r²SCAN run on Fe3As [P63/mmc, #194] finished: compression modulus = 143 GPa
r²SCAN run on Fe3Co2 [R-3m, #166] finished: V/N = 11.5 Å^3/atom
r2SCAN+U run on CdNi2O4 [I41/amd, #141] finished: net spin moment = 0.29 μB/atom
r²SCAN run on ErFeZn2 [P-3m1, #164] (remark: 4f moments left out) finished: maximum local magnetic moment = 2.94 μB, magnetization = 0.46 T, absolute spin polarisation at the Fermi level = 21 %
r2SCAN+rVV10 run on ErZrSbO5 [C2221, #20], non-spin-polarized finished: V/N = 13.6 Å^3/atom
r2SCAN+rVV10 run on OsSbTe [P21/c, #14] finished: V/N = 22.2 Å^3/atom
r2SCANh run on Cs2Au2Bi [P-3m1, #164] finished: net spin moment = 0.00 μB/atom
r²SCAN run on rocksalt thorium mononitride [Fm-3m, #225] finished: theoretical density = 11.83 g/cc, energy relative to competing phases = -94 meV/atom, cohesive energy = 7.09 eV per atom, D(EF) = 0.51 per eV per atom; vs lab value: density 11.9 g/cm³, cohesive energy 7.39 eV per atom (heats of formation)
HSE06 run on BP3O6N2 [C2, #5] finished: calculated band gap Eg = 7.55 eV
r2SCAN+DMFT at 600 K with a fixed double counting run on Li4Ba2Fe2Al2As5P [Pmm2, #25], double counting: fixed, bands: r2scan, kelvin: 600 finished: spectral weight on magnetic ions normalised to the total at the poorer edge of the DMFT energy gap, assigned 0 if there is no gap or a broad band sets it = 0.00 %
r²SCAN run on Fe6AlSi [P4/mmm, #123] finished: formation enthalpy = -0.18 eV per atom
r²SCAN run on Nb7Ge [P4/mmm, #123] finished: V/N = 17.8 Å^3/atom